Computed values

PBEsol+D3(BJ) predicts that SnMg$_2$SiN$_4$ (space group I$\bar{4}$, No. 82) has a mean electron effective mass of 0.26 m_e. GLLB-SC gives Ba$_2$OTe (space group P3m1, No. 156) a mean electron effective mass of 0.43 m_e.